Relaxed structures from a DFT study of Si on C's site near the interface of nitrided SiO2 on the polar faces of 4H-SiC

They can include metastable forms and reference structures, such as a clean host or a free molecule. Learned potentials proposed many of the starting structures, and made any amorphous part.

A periodic cell (C82H3N13O62Si123, charge +3, net moment 1 μB), relaxed in r2SCAN:
283
Lattice="11.0972 0 0 -0.4268 11.089 0 -0.4669 -0.38 26.8402" pbc="T T T"
Si 5.011 7.653 0.364
C 7.966 0.649 0.546
C 3.182 7.208 0.536
C 6.41 6.381 0.57
C 2.02 2.034 0.706
C 0.18 7.927 0.681
C 10.124 2.91 0.78
C 1.197 5.021 0.845
N 4.996 1.321 0.932
N 4.192 4.248 0.944
N 8.38 8.753 0.894
N 10.538 10.95 0.904
N 7.097 3.547 0.966
N 9.254 5.784 0.991
N 2.435 10.226 0.952
N 5.359 9.287 1.114
Si 9.728 1.116 1.31
Si 1.968 8.524 1.315
Si 10.054 9.275 1.319
Si 7.174 9.968 1.325
Si 1.555 0.32 1.367
Si 6.681 1.855 1.358
Si 3.742 2.559 1.351
Si 0.751 3.304 1.418
Si 8.782 4.096 1.421
Si 5.848 4.715 1.389
Si 2.926 5.465 1.378
Si 8.067 7.036 1.376
Si 4.053 10.761 1.435
Si -0.16 6.22 1.456
Si 5.059 8.022 2.763
C 9.701 1.155 3.215
C 6.715 1.847 3.247
C 3.706 2.617 3.249
C 1.916 8.512 3.22
C 10.104 9.251 3.224
C 7.186 10.093 3.212
C 1.57 0.389 3.255
C 0.741 3.333 3.286
C 8.837 4.08 3.29
C 5.885 4.802 3.262
C 2.856 5.556 3.252
C -0.099 6.276 3.307
C 8.052 7.031 3.26
C 4.112 10.81 3.285
Si 6.279 0.155 3.91
Si 3.257 0.927 3.912
Si 0.299 1.621 3.895
Si 8.416 2.357 3.896
Si 5.43 3.067 3.897
Si 2.431 3.825 3.909
Si 10.55 4.559 3.923
Si 7.584 5.325 3.919
Si 4.543 5.889 3.87
Si 1.584 6.795 3.907
Si 9.735 7.527 3.906
Si 6.922 8.356 3.92
Si 3.539 9.149 3.932
Si 0.681 9.759 3.883
Si 8.874 10.536 3.873
C 4.588 6.089 5.731
C 6.277 0.144 5.794
C 3.287 0.898 5.796
C 0.305 1.624 5.785
C 8.418 2.361 5.787
C 5.434 3.106 5.781
C 2.451 3.853 5.79
C 10.555 4.578 5.803
C 7.573 5.334 5.796
C 1.591 6.808 5.793
C 9.703 7.545 5.793
C 6.731 8.3 5.789
C 3.693 9.032 5.798
C 0.727 9.755 5.779
C 8.849 10.503 5.771
Si 1.581 0.39 6.415
Si 9.7 1.132 6.415
Si 6.714 1.873 6.418
Si 3.727 2.621 6.42
Si 0.739 3.349 6.418
Si 8.847 4.089 6.417
Si 5.874 4.835 6.403
Si 2.866 5.583 6.407
Si -0.121 6.31 6.42
Si 8.004 7.053 6.434
Si 5.007 7.812 6.386
Si 1.993 8.529 6.442
Si 10.123 9.269 6.424
Si 7.146 10.023 6.427
Si 4.138 10.757 6.431
C 1.589 0.386 8.294
C 9.701 1.128 8.295
C 6.711 1.877 8.297
C 3.732 2.619 8.299
C 0.747 3.353 8.299
C 8.843 4.098 8.293
C 5.854 4.843 8.286
C 2.885 5.582 8.289
C -0.12 6.317 8.298
C 7.995 7.057 8.314
C 5.002 7.793 8.279
C 2.004 8.529 8.329
C 10.127 9.271 8.312
C 7.136 10.011 8.306
C 4.14 10.742 8.315
Si -0.11 -0.095 8.946
Si 7.992 0.646 8.935
Si 5.006 1.379 8.929
Si 2.029 2.101 8.912
Si 10.119 2.858 8.902
Si 7.137 3.606 8.924
Si 4.158 4.346 8.93
Si 1.167 5.099 8.909
Si 9.278 5.818 8.943
Si 6.282 6.566 8.934
Si 3.299 7.305 8.939
Si 8.421 8.787 8.947
Si 5.427 9.511 8.941
Si 0.294 8.03 8.968
Si 2.429 10.254 8.966
C -0.102 -0.089 10.845
C 7.99 0.647 10.819
C 5.009 1.367 10.817
C 2.042 2.094 10.793
C 10.124 2.858 10.776
C 7.139 3.608 10.811
C 4.163 4.348 10.836
C 1.174 5.106 10.793
C 9.278 5.815 10.839
C 6.284 6.563 10.829
C 3.295 7.306 10.844
C 8.422 8.795 10.836
C 5.419 9.499 10.838
C 0.284 8.021 10.877
C 2.422 10.247 10.877
Si 0.754 3.353 11.281
Si 9.704 1.141 11.432
Si 6.711 1.884 11.434
Si 3.744 2.601 11.404
Si 8.856 4.083 11.433
Si 2.874 5.589 11.432
Si 7.998 7.067 11.443
Si 1.584 0.403 11.527
Si 5.884 4.842 11.47
Si -0.125 6.284 11.52
Si 5.004 7.773 11.492
Si 1.986 8.512 11.497
Si 10.123 9.29 11.491
Si 7.124 10.014 11.456
Si 4.144 10.733 11.466
C 0.803 3.353 13.098
C 9.699 1.159 13.299
C 6.691 1.887 13.298
C 3.766 2.609 13.334
C 8.866 4.056 13.318
C 8.006 7.079 13.305
C 7.107 10.022 13.34
C 5.922 4.853 13.384
C 2.88 5.572 13.393
C 4.986 7.75 13.411
C 1.973 8.487 13.378
C 10.119 9.325 13.396
C 4.132 10.728 13.352
C 1.577 0.429 13.531
C -0.14 6.241 13.489
Si 2.459 3.825 13.571
Si 8.399 2.359 13.915
Si 7.672 5.354 13.923
Si 3.69 8.995 13.938
Si 8.796 10.555 13.949
Si 6.255 0.17 13.953
Si 3.328 0.892 14.014
Si 0.264 1.775 13.968
Si 5.483 3.147 13.994
Si 10.605 4.379 13.985
Si 9.677 7.604 13.98
Si 6.71 8.285 13.981
Si 4.606 6.005 14.057
Si 1.559 6.748 14.103
Si 0.725 9.742 14.093
C -0.104 3.045 15.338
O 7.994 5.462 15.531
H 6.716 8.274 15.461
O 3.636 1.019 15.625
O 8.359 2.201 15.553
O 3.505 8.959 15.559
O 8.556 10.76 15.58
N 6.296 0.418 15.692
N 5.388 3.122 15.743
O 4.552 5.693 15.682
N 9.514 7.806 15.686
N 0.761 9.434 15.832
N 1.659 6.8 15.869
Si 7.917 0.763 16.206
Si 5.064 1.484 16.299
Si 2.162 8.448 16.316
H -0.198 3.017 16.417
Si 9 6.348 16.446
Si 5.018 4.513 16.733
O 10.378 5.48 16.714
Si -0.604 8.8 16.716
Si 0.633 6.28 17.195
O 6.135 5.197 17.689
O 0.059 7.712 17.736
O 7.918 0.89 17.782
O 3.927 3.939 17.828
O 8.227 6.8 17.757
O 2.632 8.414 17.837
O 9.781 9.727 17.828
O 4.912 1.529 17.91
Si 6.875 6.368 18.518
O 1.187 5.67 18.609
O 5.956 7.69 18.696
Si 4.014 2.603 18.764
O 0.297 0.677 18.867
O 2.539 2.005 19.014
Si 10.026 10.489 19.229
Si 7.633 0.397 19.291
O 6.036 10.357 19.334
Si 2.494 8.862 19.372
O 2.089 10.426 19.361
Si 1.747 0.744 19.597
Si 5.55 8.852 19.749
O 9.014 -0.236 19.797
O 7.437 5.803 19.916
Si 0.699 6.393 20.018
O 3.964 8.791 20.029
O 10.159 6.225 20.104
O 1.453 7.845 20.106
O 7.426 1.739 20.169
O 4.682 2.818 20.215
O -0.369 9.794 20.557
Si 8.815 5.523 20.713
O 8.94 3.902 20.856
O 6.268 8.462 21.146
O 1.457 0.825 21.208
Si 7.952 2.716 21.359
O 1.208 5.657 21.382
Si 5.161 2.582 21.733
Si 0.221 10.636 21.831
O 6.572 3.355 21.966
O 5.436 1.029 22.148
O 7.558 10.524 22.147
O 8.562 6.143 22.181
O 8.726 1.875 22.518
Si 6.649 9.248 22.484
O 3.997 3.07 22.74
O 10.54 0.003 22.785
O 1.259 9.839 22.811
Si 8.998 0.353 22.998
Si 1.339 5.752 22.97
O 5.334 9.757 23.288
Si 7.732 6.681 23.421
O 2.547 6.807 23.396
O 7.474 8.259 23.429
Si 5.287 0.197 23.524
O 1.815 4.323 23.523
O 6.247 5.969 23.54
O 0.004 6.195 23.772
O 3.73 0.162 23.883
Si 3.163 3.596 23.993
Si 2.037 10.311 24.15
O 8.639 0.013 24.567
O 4.171 4.663 24.73
O 8.604 6.439 24.738
O 6.131 0.839 24.779
Si 5.352 5.723 24.826
Si 2.86 7.431 24.823
O 2.596 8.989 24.927
O 1.522 0.074 25.143
O 2.645 2.493 25.056
Si 10.117 6.038 25.061
O -0.061 2.112 25.197
O 8.252 2.36 25.357
O 10.015 4.448 25.423
O 4.512 7.184 25.355
Si 7.599 0.848 25.491
Si 1.417 1.608 25.663
Si 9.734 2.892 25.791
O 2.162 6.594 26.023
O 6.338 5.53 26.084
O -0.431 7.179 26.12
H 0.757 4.639 26.596

A periodic cell (C82H3N13O62Si123, charge +3, net moment 1 μB), relaxed in r2SCAN:
283
Lattice="11.0972 0 0 -0.4268 11.089 0 -0.4669 -0.38 26.8402" pbc="T T T"
Si 5.004 7.653 0.355
C 7.958 0.648 0.547
C 3.176 7.206 0.533
C 6.402 6.38 0.569
C 2.012 2.033 0.704
C 0.173 7.926 0.676
C 10.117 2.909 0.776
C 1.19 5.02 0.842
N 4.988 1.319 0.93
N 4.184 4.247 0.941
N 8.373 8.753 0.891
N 10.53 10.95 0.9
N 7.089 3.545 0.962
N 9.246 5.784 0.988
N 2.429 10.226 0.95
N 5.352 9.282 1.113
Si 9.721 1.116 1.306
Si 3.734 2.558 1.348
Si 1.962 8.524 1.311
Si 10.047 9.274 1.313
Si 7.167 9.967 1.323
Si 1.547 0.319 1.363
Si 6.673 1.853 1.356
Si 0.743 3.303 1.414
Si 8.774 4.096 1.417
Si 5.84 4.713 1.385
Si 2.919 5.464 1.375
Si 8.059 7.036 1.372
Si 4.045 10.76 1.434
Si -0.167 6.22 1.451
Si 5.052 8.023 2.764
C 9.693 1.155 3.211
C 6.707 1.847 3.245
C 3.699 2.617 3.246
C 2.849 5.555 3.248
C 1.911 8.512 3.216
C 10.098 9.251 3.218
C 7.178 10.092 3.21
C 1.563 0.388 3.252
C 0.734 3.333 3.281
C 8.828 4.081 3.286
C 5.878 4.8 3.258
C -0.107 6.276 3.301
C 8.042 7.033 3.257
C 4.106 10.81 3.284
Si 6.273 0.157 3.91
Si 3.25 0.927 3.91
Si 0.292 1.62 3.889
Si 8.407 2.357 3.892
Si 5.424 3.068 3.895
Si 2.424 3.825 3.904
Si 10.543 4.56 3.917
Si 7.574 5.326 3.914
Si 4.538 5.893 3.863
Si 1.577 6.795 3.902
Si 9.726 7.528 3.9
Si 6.914 8.358 3.921
Si 3.533 9.152 3.932
Si 0.674 9.758 3.878
Si 8.866 10.535 3.867
C 4.584 6.091 5.727
C 6.272 0.147 5.795
C 3.281 0.899 5.794
C 0.298 1.623 5.778
C 8.409 2.361 5.783
C 5.43 3.108 5.779
C 2.445 3.854 5.784
C 10.547 4.579 5.795
C 7.562 5.337 5.791
C 1.585 6.807 5.788
C 9.693 7.546 5.786
C 6.723 8.302 5.791
C 3.688 9.034 5.798
C 0.72 9.752 5.773
C 8.841 10.5 5.764
Si 1.573 0.388 6.408
Si 9.691 1.129 6.405
Si 6.708 1.875 6.423
Si 3.723 2.623 6.417
Si 0.733 3.349 6.409
Si 8.836 4.093 6.407
Si 5.866 4.836 6.406
Si 2.864 5.584 6.4
Si -0.129 6.312 6.411
Si 7.996 7.054 6.433
Si 5 7.812 6.389
Si 1.988 8.527 6.441
Si 10.115 9.27 6.419
Si 7.139 10.025 6.429
Si 4.133 10.76 6.434
C 1.582 0.381 8.284
C 9.69 1.122 8.279
C 6.705 1.881 8.308
C 3.733 2.623 8.291
C 0.738 3.354 8.286
C 8.829 4.105 8.277
C 5.846 4.844 8.292
C 2.886 5.582 8.277
C -0.131 6.323 8.285
C 7.987 7.058 8.315
C 4.994 7.794 8.284
C 2.001 8.527 8.327
C 10.119 9.274 8.308
C 7.13 10.014 8.311
C 4.137 10.747 8.318
Si -0.117 -0.091 8.945
Si 7.989 0.648 8.946
Si 4.998 1.385 8.949
Si 2.035 2.095 8.894
Si 10.096 2.853 8.873
Si 7.134 3.61 8.936
Si 4.149 4.345 8.947
Si 1.169 5.111 8.888
Si 9.273 5.817 8.941
Si 6.275 6.564 8.941
Si 5.422 9.51 8.948
Si 3.293 7.297 8.953
Si 0.29 8.034 8.962
Si 8.416 8.787 8.95
Si 2.428 10.252 8.965
C 10.085 2.854 10.72
C 1.169 5.126 10.748
C -0.109 -0.08 10.846
C 7.987 0.652 10.838
C 4.992 1.385 10.838
C 2.047 2.084 10.755
C 7.138 3.618 10.829
C 9.274 5.817 10.838
C 6.275 6.563 10.835
C 8.415 8.797 10.838
C 5.413 9.5 10.846
C 4.149 4.348 10.852
C 3.283 7.288 10.858
C 0.278 8.034 10.864
C 2.422 10.247 10.87
Si 0.727 3.36 11.162
Si 7.989 7.068 11.449
Si 1.586 0.414 11.522
Si 9.707 1.165 11.455
Si 6.697 1.897 11.457
Si 3.702 2.623 11.477
Si 8.863 4.085 11.453
Si 5.863 4.844 11.491
Si 2.844 5.561 11.499
Si -0.122 6.295 11.503
Si 4.984 7.77 11.505
Si 1.982 8.514 11.499
Si 10.116 9.301 11.494
Si 7.117 10.019 11.471
Si 4.137 10.747 11.476
C 0.743 3.337 12.885
C 9.729 1.186 13.348
C 6.688 1.9 13.32
C 8.002 7.073 13.308
C 3.694 2.628 13.378
C 8.908 4.062 13.366
C 5.909 4.847 13.4
C 2.829 5.518 13.429
C -0.121 6.263 13.449
C 4.973 7.736 13.421
C 1.974 8.499 13.376
C 10.117 9.329 13.396
C 7.113 10.023 13.352
C 4.142 10.728 13.36
C 1.595 0.43 13.5
Si 0.357 1.856 13.921
Si 2.212 3.756 13.912
Si -0.372 4.401 13.927
Si 7.665 5.35 13.943
Si 3.686 9.001 13.945
Si 6.257 0.178 13.971
Si 3.334 0.906 14.027
Si 8.406 2.377 13.953
Si 5.423 3.146 14.015
Si 9.678 7.603 13.976
Si 6.7 8.28 13.992
Si 8.804 10.57 13.97
Si 4.55 5.979 14.075
Si 1.57 6.753 14.101
Si 0.721 9.758 14.094
C 0.736 3.318 15.211
O 7.959 5.47 15.549
H 6.71 8.27 15.471
O 3.638 0.982 15.644
O 8.391 2.207 15.586
O 3.496 8.961 15.564
O 8.555 10.757 15.598
N 6.305 0.426 15.707
O 4.536 5.684 15.705
N 9.51 7.796 15.681
N 5.373 3.116 15.766
N 0.748 9.441 15.831
N 1.646 6.814 15.867
Si 7.926 0.771 16.226
Si 5.057 1.475 16.317
H 0.719 3.293 16.299
Si 2.149 8.455 16.318
Si 8.995 6.337 16.447
O 10.37 5.46 16.689
Si -0.613 8.793 16.717
Si 5.005 4.506 16.754
Si 0.623 6.266 17.181
O 6.128 5.193 17.703
O 0.043 7.695 17.731
O 7.917 0.885 17.803
O 8.235 6.79 17.766
O 2.616 8.429 17.839
O 9.773 9.714 17.833
O 4.904 1.519 17.928
O 3.921 3.935 17.856
Si 6.878 6.362 18.523
O 1.176 5.659 18.599
O 5.966 7.688 18.701
Si 4.01 2.595 18.783
O 0.299 0.659 18.873
O 2.534 2.001 19.041
Si 10.023 10.475 19.235
Si 7.633 0.388 19.308
Si 2.49 8.857 19.379
O 2.094 10.423 19.394
O 6.033 10.351 19.352
Si 1.741 0.737 19.615
O 9.014 -0.25 19.811
Si 5.549 8.844 19.756
O 7.435 5.795 19.922
Si 0.695 6.382 20.009
O 3.963 8.772 20.03
O 10.156 6.215 20.105
O 1.45 7.834 20.103
O 7.429 1.729 20.188
O 4.687 2.812 20.229
O -0.372 9.776 20.562
Si 8.814 5.517 20.718
O 8.94 3.897 20.873
O 1.435 0.818 21.224
O 6.26 8.452 21.157
Si 7.956 2.708 21.374
O 1.206 5.646 21.375
Si 5.164 2.571 21.744
Si 0.212 10.619 21.838
O 6.575 3.341 21.987
O 5.431 1.016 22.154
O 8.562 6.146 22.183
O 7.54 10.523 22.157
O 8.736 1.867 22.529
Si 6.638 9.242 22.493
O 10.529 -0.031 22.798
O 3.999 3.059 22.75
O 1.256 9.826 22.814
Si 8.992 0.34 23.006
Si 1.335 5.746 22.962
O 5.323 9.746 23.3
Si 7.729 6.679 23.421
O 2.541 6.804 23.392
O 7.469 8.257 23.439
Si 5.279 0.187 23.531
O 1.813 4.318 23.519
O 6.242 5.967 23.538
O 0.001 6.188 23.767
O 3.722 0.156 23.891
Si 3.159 3.592 23.995
Si 2.029 10.304 24.153
O 8.632 0.005 24.576
O 4.165 4.662 24.732
O 8.599 6.433 24.739
O 6.122 0.833 24.785
Si 5.348 5.72 24.823
Si 2.852 7.426 24.82
O 2.586 8.983 24.934
O 1.512 0.07 25.144
O 2.637 2.491 25.059
Si 10.114 6.034 25.056
O -0.07 2.107 25.195
O 8.242 2.357 25.356
O 10.01 4.444 25.42
O 4.505 7.182 25.353
Si 7.59 0.845 25.493
Si 1.408 1.605 25.66
Si 9.726 2.889 25.787
O 2.158 6.586 26.021
O 6.332 5.53 26.083
O -0.434 7.176 26.114
H 0.75 4.638 26.592

A periodic cell (C82H3N13O62Si123, charge +3, net moment 1 μB), relaxed in r2SCAN:
283
Lattice="11.0972 0 0 -0.4268 11.089 0 -0.4669 -0.38 26.8402" pbc="T T T"
C 7.998 0.731 0.528
C 3.221 7.264 0.504
C 6.383 6.472 0.567
C 2.022 2.066 0.7
Si 5.04 7.876 0.73
C 0.192 7.96 0.656
N 5.428 9.645 0.706
C 10.129 2.958 0.774
C 1.208 5.062 0.849
N 5.007 1.398 0.913
N 8.377 8.809 0.864
N 2.457 10.266 0.925
N 10.546 10.986 0.893
N 7.094 3.615 0.964
N 4.186 4.285 0.955
N 9.25 5.835 0.991
Si 7.121 10.05 1.191
Si 1.576 0.341 1.334
Si 9.732 1.162 1.282
Si 6.689 1.914 1.328
Si 3.748 2.592 1.334
Si 8.052 7.094 1.335
Si 1.995 8.569 1.256
Si 10.048 9.31 1.269
Si 4.147 10.782 1.293
Si 0.756 3.336 1.404
Si 8.777 4.144 1.406
Si 5.833 4.778 1.385
Si 2.94 5.506 1.384
Si -0.159 6.255 1.438
Si 5.01 7.715 2.969
C 1.584 0.38 3.239
C 9.699 1.163 3.199
C 6.72 1.861 3.23
C 3.709 2.598 3.245
C 7.983 7.057 3.238
C 2.001 8.476 3.184
C 10.127 9.246 3.194
C 7.178 10.098 3.157
C 4.161 10.763 3.219
C 0.724 3.324 3.279
C 8.825 4.103 3.285
C 5.863 4.797 3.277
C 2.82 5.502 3.276
C -0.121 6.288 3.3
Si 8.867 10.545 3.837
Si 6.295 0.166 3.884
Si 3.272 0.903 3.889
Si 0.293 1.616 3.881
Si 8.411 2.371 3.883
Si 5.427 3.064 3.892
Si 2.406 3.796 3.909
Si 10.538 4.562 3.914
Si 7.548 5.335 3.918
Si 1.581 6.767 3.911
Si 9.71 7.545 3.894
Si 6.892 8.427 3.932
Si 0.699 9.766 3.87
Si 4.486 5.848 3.999
Si 3.552 9.189 3.97
C 8.841 10.491 5.746
C 6.281 0.143 5.784
C 3.294 0.876 5.78
C 0.303 1.606 5.774
C 8.414 2.357 5.779
C 5.433 3.092 5.783
C 2.439 3.829 5.795
C 10.547 4.57 5.796
C 7.551 5.332 5.8
C 4.563 6.031 5.842
C 1.589 6.789 5.799
C 9.687 7.538 5.78
C 6.721 8.304 5.798
C 3.691 9.03 5.805
C 0.728 9.734 5.763
Si 1.582 0.374 6.403
Si 9.693 1.119 6.398
Si 6.715 1.867 6.423
Si 3.728 2.606 6.417
Si 0.73 3.334 6.414
Si 8.834 4.088 6.408
Si 5.861 4.809 6.447
Si 2.857 5.547 6.448
Si -0.132 6.298 6.414
Si 7.99 7.043 6.436
Si 5.002 7.775 6.412
Si 1.987 8.504 6.449
Si 10.112 9.259 6.412
Si 7.141 10.021 6.434
Si 4.153 10.756 6.443
C 1.586 0.366 8.281
C 9.69 1.108 8.276
C 6.708 1.868 8.311
C 3.733 2.606 8.294
C 0.734 3.339 8.293
C 8.828 4.093 8.281
C 5.852 4.82 8.324
C 2.87 5.56 8.313
C -0.135 6.311 8.289
C 7.984 7.047 8.318
C 4.993 7.781 8.301
C 2.003 8.513 8.332
C 10.12 9.263 8.303
C 7.131 10.005 8.315
C 4.142 10.735 8.323
Si -0.116 -0.103 8.942
Si 7.99 0.636 8.95
Si 2.034 2.082 8.897
Si 10.094 2.84 8.876
Si 1.158 5.095 8.907
Si 9.27 5.804 8.946
Si 5.002 1.374 8.955
Si 7.138 3.594 8.952
Si 4.146 4.327 8.964
Si 6.275 6.547 8.955
Si 3.289 7.279 8.968
Si 0.287 8.021 8.965
Si 8.416 8.775 8.952
Si 5.424 9.497 8.958
Si 2.43 10.239 8.967
C 10.083 2.84 10.724
C -0.109 -0.093 10.845
C 7.988 0.639 10.842
C 4.993 1.372 10.844
C 2.046 2.07 10.76
C 7.141 3.602 10.841
C 1.161 5.112 10.763
C 9.271 5.805 10.843
C 6.274 6.551 10.845
C 8.415 8.785 10.84
C 4.147 4.332 10.866
C 3.281 7.275 10.869
C 0.277 8.021 10.867
C 5.414 9.487 10.853
C 2.423 10.235 10.872
Si 0.723 3.345 11.17
Si 1.585 0.4 11.526
Si 9.707 1.151 11.458
Si 6.698 1.882 11.465
Si 3.702 2.609 11.486
Si 8.864 4.072 11.461
Si 5.863 4.829 11.499
Si 2.84 5.546 11.509
Si -0.126 6.283 11.511
Si 7.988 7.056 11.455
Si 4.983 7.758 11.514
Si 1.98 8.502 11.504
Si 10.116 9.288 11.497
Si 7.117 10.006 11.476
Si 4.137 10.734 11.482
C 0.744 3.319 12.893
C 6.688 1.887 13.325
C 8.001 7.061 13.313
C 9.729 1.171 13.351
C 3.694 2.615 13.384
C 8.909 4.049 13.373
C 5.91 4.834 13.405
C 2.828 5.504 13.437
C 4.972 7.724 13.428
C 1.972 8.486 13.379
C 10.116 9.315 13.397
C 7.112 10.01 13.355
C 4.141 10.715 13.364
C 1.595 0.415 13.504
C -0.123 6.25 13.455
Si 0.356 1.841 13.931
Si 2.211 3.743 13.923
Si -0.372 4.389 13.94
Si 6.256 0.166 13.978
Si 3.333 0.893 14.036
Si 8.406 2.364 13.959
Si 5.423 3.135 14.025
Si 7.663 5.338 13.95
Si 9.675 7.592 13.985
Si 6.699 8.268 14
Si 3.682 8.989 13.953
Si 8.802 10.557 13.975
Si 4.55 5.968 14.084
Si 1.567 6.741 14.11
Si 0.717 9.745 14.102
C 0.734 3.304 15.221
H 6.71 8.26 15.479
O 3.64 0.972 15.649
O 8.394 2.193 15.589
O 7.953 5.459 15.555
O 3.488 8.952 15.569
O 8.554 10.744 15.601
N 6.305 0.415 15.71
O 4.541 5.676 15.71
N 9.501 7.787 15.685
N 5.378 3.107 15.771
N 0.741 9.429 15.835
N 1.643 6.802 15.87
Si 7.926 0.757 16.233
Si 5.059 1.467 16.325
H 0.718 3.279 16.309
Si 2.143 8.443 16.329
Si 8.987 6.328 16.457
O 10.365 5.45 16.683
Si -0.622 8.783 16.725
Si 5.009 4.5 16.764
Si 0.618 6.253 17.186
O 6.126 5.186 17.716
O 0.039 7.683 17.729
O 7.914 0.874 17.804
O 3.912 3.927 17.846
O 8.225 6.782 17.77
O 2.61 8.413 17.845
O 9.758 9.697 17.84
O 4.908 1.515 17.931
Si 6.87 6.361 18.542
O 1.174 5.644 18.595
O 5.954 7.686 18.703
O 0.283 0.649 18.847
Si 3.996 2.588 18.778
O 2.519 1.986 18.994
Si 10.011 10.47 19.238
Si 7.62 0.382 19.313
O 6.02 10.346 19.346
Si 2.476 8.848 19.387
O 2.074 10.412 19.38
Si 1.725 0.733 19.59
O 9.002 -0.255 19.812
Si 5.536 8.841 19.764
O 7.43 5.808 19.942
Si 0.687 6.361 20.011
O 3.949 8.771 20.032
O 10.148 6.205 20.084
O 1.437 7.818 20.102
O 7.414 1.73 20.174
O 4.656 2.81 20.223
O -0.375 9.788 20.564
Si 8.814 5.521 20.731
O 8.925 3.898 20.87
O 1.424 0.842 21.194
O 6.245 8.452 21.161
Si 7.931 2.713 21.365
O 1.189 5.61 21.364
Si 5.138 2.586 21.743
Si 0.212 10.646 21.832
O 6.553 3.353 21.959
O 5.415 1.033 22.152
O 8.602 6.162 22.194
O 7.56 10.487 22.169
O 8.701 1.861 22.517
Si 6.621 9.229 22.508
O 3.967 3.078 22.733
O 10.531 0.007 22.788
O 1.264 9.87 22.801
Si 8.987 0.343 23
Si 1.324 5.759 22.954
O 2.472 6.856 23.345
O 5.316 9.776 23.292
Si 7.736 6.65 23.436
Si 5.275 0.211 23.536
O 1.815 4.35 23.548
O 6.329 5.829 23.544
O 7.411 8.218 23.454
O -0.027 6.191 23.734
O 3.722 0.181 23.915
Si 3.172 3.626 24.005
Si 2.028 10.321 24.157
O 8.642 0.037 24.578
O 4.202 4.65 24.74
Si 2.943 7.462 24.747
O 6.135 0.875 24.771
Si 5.318 5.8 24.78
O 8.621 6.479 24.764
O 2.542 8.994 24.925
Si 10.132 6.061 25.044
O 4.55 7.248 24.998
O 1.504 0.096 25.142
O 2.647 2.514 25.063
O -0.063 2.138 25.195
O 8.257 2.406 25.339
O 10.03 4.48 25.439
Si 7.601 0.896 25.476
Si 1.417 1.632 25.649
Si 9.737 2.926 25.78
O 2.299 6.617 26.005
O 6.267 5.666 26.095
O -0.359 7.186 26.103
H 0.774 4.679 26.599
